Simulation summary

## EuAl2Si2O8 (P-3)
r²SCAN+SOC results
spin magnetisation: 0.46 T

## C16H12N2O6Zn (P-1)
DFT-HSE06 results
theoretical band gap: 3.77 eV